compound & symmetry & system & theory & remark & result \\
\hline
2H-AlN & - & vacant aluminum site paired with a substitutional carbon impurity at the nitrogen site (VAl–CN) & r2SCAN & C_N–v_Al(0) can rearrange into a lower defect; C_N–v_Al can rearrange into a lower defect & metastable E(0/1+) - E_VBM 1.52 eV; metastable acceptor ionization energy (1-/0) 1.66 eV \\
B3 F12 Sr1(10-12) slab & P63/m, hexagonal & outermost layer 2 F, subsurface BF2 & r2SCAN & The work function lies outside the usual range, so it may be wrong & vacuum work function 9.8 eV \\
copper ruthenium fluoride CuRuF6 & P-1, triclinic & (10-1) facet, outermost layer half a plane of F, subsurface 2 F and CuRu & r2SCAN & - & F surface-atom displacement along the outward normal, referenced to the slab center 0.09 Å \\
rhodium fluoride RhF3 & R-3c, rhombohedral & substitutional sulfur impurity at the fluorine site (SF), in the growth that favours it most & r²SCAN with HSE06 band edges & - & defect formation enthalpy with the Fermi energy at midgap 1.23 eV \\
rock-salt BaTe(110) slab & - & outermost layer half a plane of BaTe, subsurface BaTe & r²SCAN+rVV10 & - & surface energy σ 0.6 J/m^2 \\
HfO2 & Pca21 & Al on Hf's site next to Mg on Hf's site & PBE0 & the host may rearrange around Al_Hf–Mg_Hf(0); the host may rearrange around Al_Hf–Mg_Hf(-1) & acceptor ionization energy (1-/0) 1.47 eV \\
magnesium aluminum selenide MgAl2Se4 & R-3m, rhombohedral & substitutional beryllium impurity at the aluminum site (BeAl) & r²SCAN+rVV10 with HSE06 band edges & further charges may be stable & acceptor ionization energy (1-/0) 0.61 eV; E_CBM - E(1-/0) 1.47 eV \\
barium molybdenum oxide BaMo3O10 & P21/c, monoclinic & native molybdenum interstitial (Mo_i) & r²SCAN with HSE06 band edges & - & ZPL position for electron capture by a center of charge +6 2.25 eV; reorganization energy for electron capture by the q = +6 defect 0.88 eV; avg. phonon energy (e⁻ capture at q = +6) 62 meV; lower-bound estimate of the Huang–Rhys parameter S for electron trapping in charge state +6 14.2; classical barrier height Eb for radiationless electron capture at defect charge +6 0.53 eV; emission peak energy for radiative electron capture in charge state +6 1.37 eV \\
barium silicide Ba3Si4 & P42/mnm, tetragonal & neutral vacant silicon site (VSi), site 8i at 0.1 0.7 0, Si-rich & r2SCAN & - & unrelaxed defect formation energy 1.68 eV; change in net magnetic moment 0.0 μ_B \\
CaF2 & Fm-3m & vacancy of F next to interstitial H & HSE06 & the atom fills the vacancy; at or just beyond a band edge in HSE06 & E(2-/0) - E_VBM 9.46 eV; E_CBM - E(2-/0) -0.01 eV \\
AgCoTe4 & C2/m & (20-1) surface, ending in half a plane of Ag over Te & r²SCAN+rVV10 & - & Ag surface-atom displacement along the outward normal, referenced to the slab center -0.10 Å \\
rhombohedral LaAlO3 & R-3c, rhombohedral & hydrogen interstitial paired with a substitutional nitrogen impurity at the oxygen site (H_i–N_O) & r2SCAN & - & metastable E(3+/4+) - E_VBM 0.14 eV; metastable E(0/1+) - E_VBM 0.41 eV \\
Br3 Ir1 Te6 & R-3c, rhombohedral & substitutional selenium impurity at the bromine site (SeBr), in equilibrium with the phases into which the crystal would decompose & r²SCAN+rVV10 with HSE06 band edges & further charges may be stable & defect formation enthalpy with the Fermi energy at midgap 0.36 eV \\
anorpiment (As2S3) & - & (010) facet, outermost layer S, subsurface S and As, from the bulk band edges & HSE06 & - & ionisation energy 6.4 eV \\
Ge1 O4 Ti1 & Cmmm, orthorhombic & native oxygen interstitial (O_i), in the growth that favours it most & r²SCAN with HSE06 band edges & further charges may be stable & defect formation enthalpy with the Fermi energy at midgap 3.79 eV \\
calcium zinc germanide CaZnGe & P-6m2, hexagonal & (10-11) facet, outermost layer Ca, subsurface half a plane of Zn and 2 Ge and, on the other side, outermost layer Ca, subsurface half a plane of Zn and ZnGe & r2SCAN & - & avg. surface energy γs 1.26 J/m^2; average isotropic surface stress (positive = tensile) -0.2 N/m \\